First-principles data

According to HSE06, NaCl-type SSm (4f electrons in the valence) has a spin moment of Sm of 5.86 μB. At the LDA+U level, rock-salt SmTe (4f electrons in the valence) shows a spin moment of Sm of 5.87 μB.